Computed values

At the DFT-HSE06 level, v_{O}-v_{O} in zircon-type ZrSiO4 (charge -3, spin 1/2, about C1 symmetry, nucleus: O with 1 Si at 1.61 Å and 2 Zr at 2.18 to 2.42 Å, 3.73 Å from the atom with the most spin) (remark: the sign means little, as η is near 1) shows a ¹⁷O quadrupolar coupling constant C_Q of -2.58 MHz and an EFG asymmetry parameter η of 0.98.
According to a mean-field microkinetic model on r2SCAN+rVV10//rev-vdW-DF2 (worse than guessing on published processes), thermal ALD of Mo on Mo(111) using MoF6 and Si2H6 (doses: 10 Pa for 2 s then 100 Pa for 10 s, with 5 s purges) (remark: this model missed its lab check; some by-products' volatility is assumed; saturation is unsure, as dense layers rebuild the surface; etching; that may be false, as this functional puts deposition too far uphill) has a net growth per cycle of molybdenum at a deposition temperature of 200 °C of -3.3 atoms/nm², a net growth per cycle of molybdenum at a deposition temperature of 300 °C of -3.0 atoms/nm² and a net growth per cycle of molybdenum at a deposition temperature of 400 °C of -2.2 atoms/nm².